Calculated properties

Formula; Space group; Theory; ρ_calc [g/cm³]; Energy relative to competing phases [meV/atom]; Cohesive energy of the solid [eV per atom]; Density of states at the Fermi energy [per eV per atom]
Pa-Ir compound PaIr3; No. 221; r2SCAN; 20.00; -222; 7.83; 0.42
Ti3Co3BeB2 (titanium cobalt beryllium boride); No. 189; r2SCAN; 6.16; 28; 5.52; 0.37